Computed values

Within PBE+D3(BJ), monoclinic Sb2InGaSe4Te2 [#8] (remark: doubtful: the cell and its end members may not have kept one structure) is found to have a ΔE_mix vs. Cm SbGaSe2Te and Cm SbInSe2Te of -5.239 meV atom⁻¹.